Calculated properties

crystal, space group, system, theory, result
Ca2Pd2Pt2P3, No. 119, -, r2SCAN, ΔEf -1.06 eV atom⁻¹
MgCdSi2P4, No. 82, rhodium at the silicon position, "the study of a defect (r2SCAN, against HSE06's band edges)", "defect formation energy E_f (EF at midgap, most favorable chemical potentials) 2.77 eV; formation energy of the defect on its preferred site (Fermi level at midgap, most favourable chemical potentials) 2.77 eV"
Sr23Hf4RuO32, No. 65, -, r2SCAN0, total magnetic moment per atom 0.00 μB per atom
BaMn2Fe4O11, No. 9, -, r2SCAN+U, mass density 5.47 g/cm^3; energy above the convex hull of competing phases -15 meV atom⁻¹